a mean-field microkinetic model on rev-vdW-DF2 (worse than guessing on published processes) predicts that thermal CoSi₂ ALD on Si-terminated CoSi₂(111) with CoCl₂(tmeda) as the cobalt precursor and SiH₃N(CH₃)₂ as the subsequent co-reactant (doses: 10 Pa for 2 s then 100 Pa for 10 s, with 5 s purges, tmeda: tetramethylethylenediamine) (remark: this model missed its lab check; growth from the precursor alone may be false; the precursor already loosens a ligand as it lands; the model has no sink for the precursor's carbon, so any that stays limits growth; some by-products' volatility is assumed; saturation is unsure, as dense layers rebuild the surface; self-limited growth; the amount may depend on the film's assumed reach) has a net Co growth per cycle (400 °C) of 21 atoms/nm² and a net Si growth per cycle (400 °C) of 42 atoms/nm².
a mean-field microkinetic model on r²SCAN+rVV10//rev-vdW-DF2 (worse than guessing on published processes) gives Co thermal ALD on Co(0001) with CoH(PF₃)₄ as the precursor and O₂ as the co-reactant (doses: 10 Pa for 2 s then 100 Pa for 10 s, with 5 s purges) (remark: this model missed its lab check; no growth of Co, with solid Co3O4 favoured; that may be false, as this functional puts deposition too far uphill) a net Co growth per cycle (100 °C) of 0.00 atoms/nm².